Computed values

Compound	Space group	Case	Theory	Substitution energy [eV]
SnGe3O8	P2/m	N substituting for O (site 3 of 4), 1 in 32	DFT (PBEsol)	4.25
NbMnRh₆	P4/mmm	point defect W_Nb, 1-in-4 replacement	PET-OMat-S (machine-learned potential)	0.64